Simulation summary

HSE06 on r2SCAN geometries run on low-density amorphous InGaZnO4 (5.53 g/cm³), Zn atom (bonded to 5 O; to 4 O without the defect; 2.74 Å from the defect) at interstitial H (charge -1; as a hydroxyl; nearest metals Zn at 2.5 Å, Zn at 2.5 Å, Zn at 2.7 Å, Zn at 3.2 Å and Zn at 3.6 Å) (remark: such values missed their lab check; a learned potential made the glass; it may ionize in a larger cell; metals trap two of the electrons, and in HSE06 such forms are almost never as stable as charge +1; includes a lasting rearrangement of the glass) finished: ⁶⁷Zn quadrupolar coupling constant C_Q = -15.8 MHz